{"formula": "Si", "case": "substitutional gallium atom complexed with a substitutional gold atom, charge 0, spin 1, about C3v symmetry, nucleus: Au with 3 Si at 2.42 Å and 1 Ga at 2.66 Å, part of the defect and with the most spin", "xc": "PBEsol on HSE06 geometries", "remark": "transition-metal guests' couplings missed their lab check; the ground state is unsure; the orbital term is left out, and may be large", "isotropic part of the ¹⁹⁷Au hyperfine tensor [MHz]": -17.7, "axial hyperfine constant b of the ¹⁹⁷Au nucleus (where A∥ = a + 2b) [MHz]": -8.12}
{"formula": "3C-SiC", "sg": "F-43m", "case": "Au on Si's site, 3C polytype, charge 0, spin 3/2, about Td symmetry, nucleus: Au with 4 C at 2.12 to 2.13 Å, part of the defect and with the most spin", "xc": "HSE06", "remark": "transition-metal guests' couplings missed their lab check; the orbital term is left out, and may be large", "isotropic part of the ¹⁹⁷Au hyperfine tensor [MHz]": -76.8, "axial hyperfine constant b of the ¹⁹⁷Au nucleus (where A∥ = a + 2b) [MHz]": 0.00}